{"compound": "body-centered cubic sodium", "method": "DFT-PBE", "density of states within about 0.2 eV of the Fermi energy [states/eV per atom]": 0.468, "avg. Fermi velocity v_F [10⁵ m/s]": 10.51, "ħω_p (directional average) [eV]": 5.978, "orientation-averaged ρλ product [10⁻¹⁶ Ω m²]": 14.18, "observed": "plasma energy = 5.91 eV (from optical plasma edge, core polarisation neglected)"}
{"compound": "CaMnSO2", "space_group": "P4/mmm", "method": "revTPSS", "net magnetic moment μ [μ_B/atom]": 0.00}